## Ti4CN3 (space group R-3m)
DFT-r2SCAN results
spread of the superconducting gap over the Fermi surface in r2SCAN, with any correction for spin-orbit coupling: 44 %
London penetration depth without defects in r2SCAN, with any correction for spin-orbit coupling: 39 nm
coherence length without defects in r2SCAN, with any correction for spin-orbit coupling: 94 nm
product of λ and the phonons' mean square energy in r2SCAN, with any correction for spin-orbit coupling: 1184 meV²
logarithmic mean energy of the phonons that couple: 36.3 meV

## Sc5AsS4 (space group Immm)
DFT-r2SCAN results
spread of the superconducting gap over the Fermi surface in r2SCAN, with any correction for spin-orbit coupling: 73 %
London penetration depth without defects in r2SCAN, with any correction for spin-orbit coupling: 47 nm
coherence length without defects in r2SCAN, with any correction for spin-orbit coupling: 143 nm
product of λ and the phonons' mean square energy in r2SCAN, with any correction for spin-orbit coupling: 278 meV²
logarithmic mean energy of the phonons that couple in r2SCAN, with any correction for spin-orbit coupling: 17.8 meV
thermodynamic critical field at 0 K: 38 mT

## Nb2S (space group C2/m)
DFT-r2SCAN results
spread of the superconducting gap over the Fermi surface in r2SCAN, with any correction for spin-orbit coupling: 43 %
London penetration depth without defects in r2SCAN, with any correction for spin-orbit coupling: 94 nm
coherence length without defects in r2SCAN, with any correction for spin-orbit coupling: 68 nm
product of λ and the phonons' mean square energy in r2SCAN, with any correction for spin-orbit coupling: 319 meV²
logarithmic mean energy of the phonons that couple in r2SCAN, with any correction for spin-orbit coupling: 19.6 meV

## Zr6CoAs2 (space group P-62m)
DFT-r2SCAN results
spread of the superconducting gap over the Fermi surface in r2SCAN, with any correction for spin-orbit coupling: 64 %
London penetration depth without defects in r2SCAN, with any correction for spin-orbit coupling: 75 nm
coherence length without defects in r2SCAN, with any correction for spin-orbit coupling: 195 nm
product of λ and the phonons' mean square energy in r2SCAN, with any correction for spin-orbit coupling: 165 meV²
logarithmic mean energy of the phonons that couple in r2SCAN, with any correction for spin-orbit coupling: 16.0 meV
thermodynamic critical field at 0 K: 18 mT

## Zr2GeN (space group P63/mmc)
DFT-r2SCAN results
spread of the superconducting gap over the Fermi surface in r2SCAN, with any correction for spin-orbit coupling: 65 %
London penetration depth without defects in r2SCAN, with any correction for spin-orbit coupling: 44 nm
coherence length without defects in r2SCAN, with any correction for spin-orbit coupling: 165 nm
product of λ and the phonons' mean square energy in r2SCAN, with any correction for spin-orbit coupling: 440 meV²
logarithmic mean energy of the phonons that couple in r2SCAN, with any correction for spin-orbit coupling: 16.3 meV

## ScZr3O (space group Pm-3m)
DFT-r2SCAN results
spread of the superconducting gap over the Fermi surface in r2SCAN, with any correction for spin-orbit coupling: 61 %
London penetration depth without defects: 63.5 nm
coherence length without defects in r2SCAN, with any correction for spin-orbit coupling: 37 nm
product of λ and the phonons' mean square energy in r2SCAN, with any correction for spin-orbit coupling: 350 meV²
logarithmic mean energy of the phonons that couple in r2SCAN, with any correction for spin-orbit coupling: 17.0 meV

## pyrite-type RhSe2 (space group Pa-3)
DFT-r2SCAN results
spread of the superconducting gap over the Fermi surface in r2SCAN, with any correction for spin-orbit coupling: 77 %
London penetration depth without defects in r2SCAN, with any correction for spin-orbit coupling: 67 nm
coherence length without defects in r2SCAN, with any correction for spin-orbit coupling: 27 nm
product of λ and the phonons' mean square energy in r2SCAN, with any correction for spin-orbit coupling: 264 meV²
logarithmic mean energy of the phonons that couple: 14.1 meV

## CaPd4P2 (space group P42/mnm)
DFT-r2SCAN results
spread of the superconducting gap over the Fermi surface in r2SCAN, with any correction for spin-orbit coupling: 62 %
London penetration depth without defects in r2SCAN, with any correction for spin-orbit coupling: 63 nm
coherence length without defects: 255 nm
product of λ and the phonons' mean square energy in r2SCAN, with any correction for spin-orbit coupling: 203 meV²
logarithmic mean energy of the phonons that couple in r2SCAN, with any correction for spin-orbit coupling: 14.2 meV

## ordered Zr0.75Ti0.25N (space group R-3m)
DFT-r2SCAN results
spread of the superconducting gap over the Fermi surface in r2SCAN, with any correction for spin-orbit coupling: 34 %
London penetration depth without defects in r2SCAN, with any correction for spin-orbit coupling: 38 nm
coherence length without defects in r2SCAN, with any correction for spin-orbit coupling: 43 nm
product of λ and the phonons' mean square energy in r2SCAN, with any correction for spin-orbit coupling: 1166 meV²
logarithmic mean energy of the phonons that couple: 29.1 meV